Calculated properties

Ru(dmbd)(CO)3 adsorbed on Ru(0001) precovered with 1.3 dmbd per nm², 1.59 nm² cell, dmbd: 2,3-dimethylbutadiene
functional: RPBE//rev-vdW-DF2
remark: the same calculation in rev-vdW-DF2 missed its lab check on clean surfaces; a ligand is bound by another atom than usual; an adsorbed state may be short-lived
change in adsorption energy from the clean surface (positive if weaker): 0.37 eV

(CH3)3CN-precovered Mo(110) (1.7 (CH3)3CN per nm²) with adsorbed BH3, 1.75 nm² surface supercell
functional: r2SCAN+rVV10//rev-vdW-DF2
remark: the same calculation in rev-vdW-DF2 missed its lab check on clean surfaces; the clean surface's cell may differ in width
change in adsorption energy from the clean surface (positive if weaker): -0.06 eV